First-principles data

formula  system  theory  remark  ΔH_rxn(298 K) [eV]
reaction Rh(C2H4)2(acac)(g) + 23/4 O2(g) → Rh(s) + 2 C2H4(g) + 5 CO2(g) + 7/2 H2O(g)  acac: acetylacetonate  CCSD(T) with measured sublimation enthalpies  -  -25.65
reaction Ni(PF3)4(g) + SiCl4(g) + 2 H2(g) → NiSi(s) + 4 PF3(g) + 4 HCl(g)  -  ωB97M-V with measured sublimation enthalpies and rev-vdW-DF2's formation energy of the solid  this method missed its lab check  3.05
the reaction Ru(MeCp)2(g) + 24 H2O(g) → Ru(s) + 12 CO2(g) + 31 H2(g)  -  CCSD(T) with measured sublimation enthalpies  -  10.40
reaction MoOCl4(g) + Si2H6(g) → Mo(s) + 2 SiCl2(g) + 3 H2(g) + 1/2 O2(g)  -  ωB97M(2) with measured sublimation enthalpies  the same calculation in ωB97M-V missed its lab check  1.79
the reaction Ni(PF3)4(g) + Si2H6(g) → NiSi2(s) + 4 PF3(g) + 3 H2(g)  -  ωB97M(2) with measured sublimation enthalpies and rev-vdW-DF2's formation energy of the solid  the same calculation in ωB97M-V missed its lab check  2.12
the reaction 3 Ir(Me-amd)(CO)2(g) + 5/2 Si2H6(g) → Ir3Si5(s) + 3 CH3CHNCH3(g) + 3 HCN(g) + 6 CO(g) + 9 H2(g)  Me-amd: N,N'-dimethylacetamidinate  ωB97M(2) with measured sublimation enthalpies and rev-vdW-DF2's formation energy of the solid  the same calculation in ωB97M-V missed its lab check  1.85
the reaction Ru(C6H6)(chd)(g) + Al(CH3)3(g) → RuAl(s) + chd(g) + 25/21 C6H6(g) + 3/14 H2(g) + 13/7 CH4(g)  chd: 1,3-cyclohexadiene  ωB97M(2) with measured sublimation enthalpies and rev-vdW-DF2's formation energy of the solid  the same calculation in ωB97M-V missed its lab check  -2.10
reaction 2 RuCl2(CO)3(g) + 13/3 SiH3N(CH3)2(g) → Ru2Si3(s) + 4/3 SiHCl3(g) + 13/3 CH3NCH2(g) + 6 CO(g) + 8 H2(g)  -  CCSD(T) with measured sublimation enthalpies and rev-vdW-DF2's formation energy of the solid  -  0.70
reaction Ta(CH3O)5(g) + 2/3 Si3H8(g) → TaSi2(s) + 5 CO(g) + 61/6 H2(g)  -  ωB97M(2) with measured sublimation enthalpies and rev-vdW-DF2's formation energy of the solid  the same calculation in ωB97M-V missed its lab check  6.97
reaction Co(acac)2(g) + SiHCl3(g) → CoSi(s) + 2/3 CH2CCHCCH(g) + 4/3 C2H4(g) + 4 CO(g) + 2 H2(g) + 3 HCl(g)  acac: acetylacetonate  ωB97M(2) with measured sublimation enthalpies and rev-vdW-DF2's formation energy of the solid  the same calculation in ωB97M-V missed its lab check  8.29
reaction ScCp2Cl(g) + 4 Al(CH3)3(g) + H2(g) → Al3Sc(s) + AlCl(g) + 2 CpH(g) + 12 CH3(g)  -  ωB97M(2) with measured sublimation enthalpies and rev-vdW-DF2's formation energy of the solid  the same calculation in ωB97M-V missed its lab check  24.11
reaction Ti(CH3)Cl3(g) + 4 SiH2I2(g) → TiSi2(s) + 3/2 SiCl2(g) + 1/2 SiI2(g) + CH4(g) + 7 HI(g)  -  ωB97M(2) with measured sublimation enthalpies and rev-vdW-DF2's formation energy of the solid  the same calculation in ωB97M-V missed its lab check  5.58
reaction Ir(cod)Cp(g) + 5/4 CH3CH(CH3)OH(g) → Ir(s) + 13/8 cod(g) + 5/4 CH3C(CH2)OH(g)  cod: 1,5-cyclooctadiene  ωB97M(2) with measured sublimation enthalpies  the same calculation in ωB97M-V missed its lab check  1.67
reaction Ru(acac)2(CO)2(g) + 6 Al(C2H5)3(g) → RuAl6(s) + 2 CH3CCC(CH3)O(g) + 11 C2H4(g) + 7 C2H6(g) + 2 CO(g) + H2(g) + 2 H2O(g)  acac: acetylacetonate  ωB97M-V with measured sublimation enthalpies and rev-vdW-DF2's formation energy of the solid  this method missed its lab check  7.15
reaction IrF6(g) + 7 AlI3(g) → IrAl(s) + 6 AlFI2(g) + 9/2 I2(g)  -  ωB97M(2) with measured sublimation enthalpies and rev-vdW-DF2's formation energy of the solid  the same calculation in ωB97M-V missed its lab check  -6.97
reaction Ti(N(CH3)2)4(g) + 3/2 [Al(N(CH3)2)3]2(g) → Al3Ti(s) + 13 CH3NCH2(g) + 13/2 H2(g)  -  ωB97M(2) with measured sublimation enthalpies and rev-vdW-DF2's formation energy of the solid  the same calculation in ωB97M-V missed its lab check  19.91
the reaction NbCl5(g) + 13/8 Si2H6(g) → NbSi2(s) + 5/4 SiCl4(g) + 39/8 H2(g)  -  ωB97M-V with measured sublimation enthalpies and rev-vdW-DF2's formation energy of the solid  this method missed its lab check  -4.11
reaction Mo(C6H6)2(g) + 2/3 Si3H8(g) → MoSi2(s) + 2 C6H6(g) + 8/3 H2(g)  -  ωB97M(2) with measured sublimation enthalpies and rev-vdW-DF2's formation energy of the solid  the same calculation in ωB97M-V missed its lab check  -3.30
reaction Ru(C6H6)(chd)(g) + SiCl4(g) + H2(g) → RuSi(s) + 2 C6H6(g) + 4 HCl(g)  chd: 1,3-cyclohexadiene  ωB97M-V with measured sublimation enthalpies and rev-vdW-DF2's formation energy of the solid  this method missed its lab check  0.42
reaction 2 Ni(tmeda)Cl2(g) + 4/3 SiH2I2(g) → Ni2Si(s) + 2 tmeda(g) + 1/3 SiCl4(g) + 4/3 I2(g) + 8/3 HCl(g)  tmeda: tetramethylethylenediamine  ωB97M-V with measured sublimation enthalpies and rev-vdW-DF2's formation energy of the solid  this method missed its lab check  1.41